Computed values

Compound & Space group & Functional & K0 [GPa] \\
\hline
AlTa₂Ti₂C₃ & P3m1 & MACE-MPA-0 (machine-learned potential) & 205 \\
Pd₄Ru₂Os & C2/m & PBEsol & 266 \\
La2YIn3Se6 & C2/m & PBEsol & 39 \\
Al₄CuCo₂Ru & I4/mmm & PET-OMat-S (machine-learned potential) & 165 \\
Bi₂La₃Se & P3̄m1 & PBEsol & 59 \\
KNa2CrO4 & I-42m & PET-OMat-S (machine-learned potential) & 40 \\
Sc₃Y₅C₂N₂S₄ & Cm & PET-OMat-S (machine-learned potential) & 114 \\
InGa₂ScO₆ & C2/c & MACE-MPA-0 (machine-learned potential) & 137 \\